{"formula": "SnFe3C", "sg": "Pm-3m", "case": "As substituting for Sn (As_Sn), 1 in 8", "xc": "PBEsol+DMFT", "max. long-lived d moment (PM state) [Bohr magnetons]": 0.608, "largest instantaneous d-shell magnetic moment [Bohr magnetons]": 1.819}
{"formula": "Al4Cu2Co", "sg": "Cm", "xc": "PBEsol+DMFT", "max. long-lived d moment (PM state) [Bohr magnetons]": 0.120, "largest instantaneous d-shell magnetic moment [Bohr magnetons]": 1.322, "quasiparticle mass enhancement": 1.139}